Computed values

CaLaCo4P4 (P4/mmm), (101) surface, 3.5 Å film / vdW-DF-C09 / density of states within about 0.2 eV of the Fermi level: 0.886 states/eV per atom / spin polarisation near the Fermi level: -25.78 % / largest spin moment on one atom: 0.841 μB
TiSnSb (Fddd, #70), (100) facet, t_film = 8.2 Å / PBEsol / density of states within about 0.2 eV of the Fermi level: 0.826 states/eV per atom
MgPtPd4 (Cmmm, #65), (010) facet, t_film = 11.6 Å / r²SCAN+SOC / density of states within about 0.2 eV of the Fermi level: 1.067 states/eV per atom
Sc4AgZn (P4/mmm, #123) / v2-sregTM / density of states within about 0.2 eV of the Fermi level: 1.525 states/eV per atom
Sc3CF3 (R-3), sheet, 2 layers / TM / density of states within about 0.2 eV of the Fermi level: 0.428 states/eV per atom
CoCu2Al (R3m, #160) / vdW-DF2 / density of states within about 0.2 eV of the Fermi level: 0.663 states/eV per atom / mean Fermi velocity: 3.284 10⁵ m/s / spin polarisation near the Fermi level: -38.18 % / largest spin moment on one atom: 0.868 μB
Ti6Ru5Ir (Immm, #71), (001) facet, t_film = 12.9 Å / r2SCAN / density of states within about 0.2 eV of the Fermi level: 0.578 states/eV per atom
MgPd8 (I4/mmm), (100) surface, 8.3 Å film / r2SCAN / density of states within about 0.2 eV of the Fermi level: 1.352 states/eV per atom
RhAl3 (P63/mmc, #194), (0001) facet, t_film = 11.6 Å / BLYP / density of states within about 0.2 eV of the Fermi level: 0.525 states/eV per atom
Y3NiGa3Si2 (P-62m, #189), (10-10) facet, t_film = 17.6 Å / LDA / density of states within about 0.2 eV of the Fermi level: 0.449 states/eV per atom
RhCu4Al5, (110) film, about 9 Å thick ({310} on the underlying cubic axes) / WC / density of states within about 0.2 eV of the Fermi level: 0.335 states/eV per atom
TbZrSb (I4/mmm, #139), (100) facet, t_film = 4.2 Å / PBEsol / density of states within about 0.2 eV of the Fermi level: 3.414 states/eV per atom / spin polarisation near the Fermi level: -65.01 % / largest spin moment on one atom: 5.860 μB
CrP4 (C2/c) / r2SCAN / density of states within about 0.2 eV of the Fermi level: 0.133 states/eV per atom
BaPtBi3 (Pmn21, #31), (010) facet, t_film = 6.5 Å / r2SCAN / density of states within about 0.2 eV of the Fermi level: 0.710 states/eV per atom
Zr3TiAs4 (P3m1, #156), (11-20) facet, t_film = 7.5 Å / HSE06 / density of states within about 0.2 eV of the Fermi level: 0.484 states/eV per atom
RuRhCoAl (P3m1, #156) / HSE06 / density of states within about 0.2 eV of the Fermi level: 0.487 states/eV per atom / spin polarisation near the Fermi level: -32.03 % / largest spin moment on one atom: 2.355 μB
Ca3IrAl3Si2, (10-10) surface slab, slab thickness of about 12 Å, surface indexed in the ordered cell / BLYP / density of states within about 0.2 eV of the Fermi level: 0.617 states/eV per atom
VCr5 (Cmmm, #65), (010) facet, t_film = 6.0 Å / r2SCAN / density of states within about 0.2 eV of the Fermi level: 1.130 states/eV per atom
Sc4Pd2NiZn (R-3m, #166), (11-20) facet, t_film = 6.9 Å / HSE03 / density of states within about 0.2 eV of the Fermi level: 0.607 states/eV per atom
Sc2Zr2N3 (C2/m, #12) / PBEsol / density of states within about 0.2 eV of the Fermi level: 0.387 states/eV per atom / shear modulus (Hill average): 116.0 GPa / Young's modulus (Hill average): 286.0 GPa / Poisson's ratio (Hill average): 0.233 / longitudinal speed of sound in a polycrystal: 7.689 km/s / transverse speed of sound in a polycrystal: 4.534 km/s
CaRhBi2 (P4/nmm, #129) / SCAN+rVV10 / density of states within about 0.2 eV of the Fermi level: 0.679 states/eV per atom
La2CuSi (R3m, #160), (11-20) facet, t_film = 4.2 Å / HSE06 / density of states within about 0.2 eV of the Fermi level: 0.675 states/eV per atom
ThRuSi3 (I4mm, #107), (100) facet, t_film = 6.3 Å / MS1 / density of states within about 0.2 eV of the Fermi level: 0.363 states/eV per atom
Co2Pd2Ni3 (Imm2), (010) surface, 8.8 Å film / PBEsol / density of states within about 0.2 eV of the Fermi level: 1.316 states/eV per atom / spin polarisation near the Fermi level: -75.29 % / largest spin moment on one atom: 2.014 μB